Simulation summary

crystal & space group & case & theory & shortest distance between the two Ti atoms [Å] \\
\hline
monoclinic Al3C9Ta11Ti & #8 & intermediate pair & DFT (r2SCAN) & 5.403 \\